Computed values

At the DFT-LDA level, tetragonal TaVMn4Ga2 (I4/mmm) (remark: doubtful: the result may owe much to the strain of another method's geometry) shows a total magnetic moment per atom of 0.54 μB/atom.
At the MACE-MPA-0 (machine-learned potential) level, rhombohedral SrB2SiO6 (R-3) shows a minimum optical phonon frequency ω_min at the Γ point (imaginary modes negative) of 131.8 cm-1.
According to DFT (PBEsol), monoclinic Sr2CN2BrI (Cm) has a volume of 24.6 Å^3/atom.
According to HSE06 hybrid DFT, Cu2TlAlS4 (I-4) has an E_f of -0.64 eV per atom.